Simulation summary

RuAsSe (P2₁/c, #14) / HSE06 hybrid DFT (remark: doubtful: it includes the strain energy of another functional's geometry) / ΔE_f: -0.6 eV atom⁻¹
V₃Si₂ (P4/mbm, #127), (1 0 0) face, slab thickness = 6.3 Å / r2SCAN meta-GGA / surface energy γ: 2.8 J/m^2
Y2FeGa6 (Fm-3m), (111) surface, 14.8 Å film / r2SCAN meta-GGA / mean density of states in a window of roughly ±0.2 eV centred on E_F: 0.307 states/eV per atom / spin polarisation in the vicinity of the Fermi level: -5.12 % / largest on-site spin moment: 2.621 Bohr magnetons
Rh₆HfSi₄ (P6̄m2, #187), neutral antisite Rh on the Si sublattice (Rh_Si) (9-fold site), 33 atoms per supercell / optB86b-vdW / mean density of states in a window of roughly ±0.4 eV centred on E_F: 0.635 states/eV per atom
Al₃Co₃Ru₃ZrHf₂ (Imm2, #44) / HISS / ΔE_mix vs. F4̄3m HfRuCoAl and F4̄3m ZrRuCoAl: 0.202 meV/atom
In₂PtRhBa (P4/nmm, #129) / SG4 / mean density of states in a window of roughly ±0.2 eV centred on E_F: 0.478 states/eV per atom
AgYLaMg (P4mm, #99), (1 1 0) face, slab thickness = 5.3 Å / MS-PBEl / mean density of states in a window of roughly ±0.2 eV centred on E_F: 0.876 states/eV per atom
TaBa₃N₃ (Cmcm, #63) / HSE06 hybrid DFT / ΔE_f: -0.9 eV atom⁻¹
FeZr₁₀Sb₅ (C2, #5), neutral vacancy on the Sb sublattice (V_Sb) (next to 2 Fe and 8 Zr), 32 atoms per supercell / DFT-LDA (remark: doubtful) / net spin magnetic moment per cell: 3.183 Bohr magnetons
Cd₂Ba (Imma, #74), (1 1 0) face, slab thickness = 6.6 Å / DFT (PBEsol) / mean density of states in a window of roughly ±0.2 eV centred on E_F: 0.889 states/eV per atom
In₇P₅As₂ (P1, #1), neutral vacancy on the P sublattice (V_P) (site 1 of 5), 28 atoms per supercell / r2SCAN+SOC / computed largest eigenvalue gap in the neighborhood of the Fermi level: 0.227 eV / computed HOMO-LUMO energy gap ΔE_HL: 0.000 eV
CuAu₂ (Pnma, #62) / vdW-DF3-opt1 / mean density of states in a window of roughly ±0.4 eV centred on E_F: 0.304 states/eV per atom